{"formula": "YF3(010)", "case": "reaction Y* + 3 F* + CO(g) → Y vacancy + YF3(CO)(g) at a top Y atom (originally bonded to 8 F), 1.66 nm² cell", "xc": "ωB97M-V//r2SCAN+rVV10", "remark": "not checked against measurements", "net reaction energy per atom removed [eV]": 6.16}
{"formula": "a-InGaZnO (In:Ga:Zn = 2:3:1)", "case": "O atom (bonded to 2 Ga and 1 Zn at 1.81 to 1.93 Å), quenched structure 7, no defects", "xc": "DFT (r2SCAN)", "remark": "such values missed their lab check; a learned potential made the glass", "nuclear quadrupole coupling constant C_Q of ¹⁷O [MHz]": 4.59, "asymmetry η_Q of the quadrupole coupling tensor": 0.70}
{"formula": "fluorinated monoclinic HfO2(-111), with 18.3 F per nm²", "case": "reaction Hf* + 4 F* + PMe3(g) → Hf vacancy + HfF4(PMe3)(g) at a top Hf atom (originally bonded to 6 F; already out on the surface, 6.3 Å from its lattice site), in a rebuilt form of the surface, 1.31 nm² cell", "xc": "HSE06-D3(BJ)//r2SCAN+rVV10", "remark": "not checked against measurements; the surface has many rebuilt forms, and lower ones may exist; the surface is metastable, as it has a lower form", "net reaction energy per atom removed [eV]": 1.49}
{"formula": "amorphous indium-zinc oxide (1:1 In:Zn)", "case": "O atom (neighbours In at 2.08 Å (which has 6 O), In at 2.11 Å (6 O), In at 2.16 Å (5 O)), defect-free quenched configuration #7, spectral broadening 1 eV, measured ZnO peak used as the energy calibration standard", "xc": "r2SCAN with half a core hole", "remark": "such values missed their lab check; a learned potential made the glass", "X-ray absorption peak energy E_p (O K edge, 5th of 5 peaks) [eV]": 544.7}
{"formula": "bare monoclinic HfO2(001)", "case": "surface Hf atom (bonded to 6 O; 0.9 Å below the adsorbate-free surface's top heavy atom) beside intact adsorbed trisilylamine, coverage 0.95 per nm²", "xc": "HSE06 ΔSCF on r2SCAN+rVV10 geometries", "remark": "its lab check passed, but had no case like this; the surface is metastable, as it has a lower form; its calibration, in a metal, may not carry over; at best metastable, as a reacted form is lower; a bond of the surface opens; less sure for a transition metal in a compound", "Hf 4f7/2 BE (vs. E_vac of the adsorbate-free surface, one-point calibration to experiment) [eV]": 22.21}
{"formula": "amorphous SiO2 with 4.1 OH per nm²", "case": "C atom (in C6H18N3Sn; bonded to 3 H and N; one of 6 alike) of the adsorbed product of the step O-H* + Sn(NMe2)4 → O-Sn(NMe2)3* + HNMe2, coverage 0.69 per nm²", "xc": "r2SCAN on r2SCAN+rVV10 geometries", "remark": "one small patch, and a learned potential made the glass; the surface is metastable, as it has a lower form; the product may have lower forms", "Bader effective charge of carbon in the ground state [e]": 0.37, "C Bader charge (core-hole state, incl. hole charge) [e]": -0.76, "number of electrons gained by the adsorbate on core-hole formation from Bader analysis, which overestimates the charge transfer": 0.07, "range of initial-state C 1s core-level shifts among like atoms (max − min) [eV]": 0.38}
{"formula": "fluorine interstitial (F_i) in amorphous Ga-Zn oxide with Ga:Zn = 1:2", "xc": "HSE06 (relaxed in HSE06)", "remark": "a learned potential made the glass; not checked against measurements; a lower hop is often missed; one hop doesn't show how mobile it is", "spread (standard deviation) across sites of the lowest one-hop diffusion barrier of F, charge -1 [eV]": 0.37}
{"formula": "reaction HI* → H* + I* on Mo(110) precovered with 1.1 PhMe per nm²", "case": "in-plane cell area 1.75 nm²", "xc": "rev-vdW-DF2", "remark": "this method missed its lab check on clean surfaces' barriers; any barrier to entering the layer is left out", "E_TS − E(gas-phase reactant) [eV]": -0.81}